harmonic transition-state theory on rev-vdW-DF2 run on reaction Ru(tmm)(CO)2* → Ru(CO)2* + tmm* on Ru(0001) precovered with 9.8 O per nm², 1.02 nm² cell, tmm: trimethylenemethane (remark: this method missed its lab check on clean surfaces' barriers; the layer rearranges into a higher form than its reference, and a lower one may exist; the barrier may be too low, as DFT didn't follow the whole path; DFT didn't follow the whole path) finished: log10 of the forward rate constant in s⁻¹ (200 °C) = -22.4, log10 of the forward rate constant in s⁻¹ (300 °C) = -16.4, log10 of the forward rate constant in s⁻¹ (400 °C) = -12.1, log10 of the backward rate constant in s⁻¹ (300 °C, per site at unit coverages) = -20.8